Simulation summary

Formula	Case	Theory	Closest-contact distance between adsorbate F and surface Si atoms not bonded to each other [Å]	Largest change in C-F bond length on adsorption [Å]	Largest change in C-H bond length on adsorption [Å]
CH3F adsorbed on a bare CoSi2(111) slab with a Si-Co-Si surface trilayer	coverage 0.91 per nm², intact	r²SCAN+rVV10	2.83	0.012	-0.001